DFT results

Calculations on monoclinic Al1 Ga2 La1 Sb4 [C2/m] with DFT-LDA yield a mean density of states in a window of roughly ±0.2 eV centred on EF of 0.487 states/eV per atom.
Calculations on NiAs-type titanium monosulphide with AM05 yield a mean density of states in a window of roughly ±0.2 eV centred on EF of 0.647 states/eV per atom and a ⟨vF⟩ of 2.675 10⁵ m/s.
With r²SCAN+SOC, we obtain for A15 Nb₃Au (under biaxial strain of -1.5% in the (111) plane) a mean density of states in a window of roughly ±0.2 eV centred on EF of 1.336 states/eV per atom, an elastic strain energy of 4.926 meV atom⁻¹ and an average of the two in-plane principal stresses (tension taken as positive) of -3.231 GPa.
Calculations on tetragonal Pd1 Ta2 [P4/nmm] with HSEsol+SOC yield a mean density of states in a window of roughly ±0.2 eV centred on EF of 0.644 states/eV per atom.
Calculations on hexagonal B6 Nb2 Zn1 [P6/mmm] with HSE yield a mean density of states in a window of roughly ±0.2 eV centred on EF of 0.159 states/eV per atom, a modulus of rigidity (Hill average) of 197.9 GPa, a Hill Young's modulus EH of 475.8 GPa, an elastic stiffness coefficient c11 of 588.8 GPa, an elastic stiffness coefficient c12 of 131.3 GPa and an elastic stiffness coefficient c13 of 125.4 GPa.
Calculations on V6MoW3 [Amm2] with rev-vdW-DF2 yield a mean density of states in a window of roughly ±0.2 eV centred on EF of 1.000 states/eV per atom.
With HSE, we obtain for monoclinic Pt1 Ti1 [P2₁/m] a mean density of states in a window of roughly ±0.2 eV centred on EF of 0.629 states/eV per atom and a ⟨vF⟩ of 4.211 10⁵ m/s.
Calculations on Ru7Rh [Cmm2] with LAK yield a mean density of states in a window of roughly ±0.2 eV centred on EF of 0.808 states/eV per atom.
Calculations on Ti3AuRh2 [P4/mmm] with vdW-DF-cx yield a mean density of states in a window of roughly ±0.2 eV centred on EF of 1.213 states/eV per atom, a spin polarization near the Fermi level of 0.10 % and a largest atomic spin magnetic moment of 0.303 Bohr magnetons.
With r²SCAN-L, we obtain for cubic Ag1 Sn1 Y2 [Fm-3m] a mean density of states in a window of roughly ±0.2 eV centred on EF of 0.935 states/eV per atom and a ⟨vF⟩ of 2.391 10⁵ m/s.
With SCAN, we obtain for trigonal Cu1 Ir2 Mg6 [P-3m1] a mean density of states in a window of roughly ±0.2 eV centred on EF of 0.399 states/eV per atom.
With HSE, we obtain for tetragonal Au2 Ga1 Y3 [P4/mmm] (+1.5% axial strain along [100] at fixed cross-section) a mean density of states in a window of roughly ±0.2 eV centred on EF of 0.445 states/eV per atom, an elastic strain energy of 1.987 meV atom⁻¹ and a longitudinal stress in uniaxial tension (+) or compression (−) of 1.786 GPa.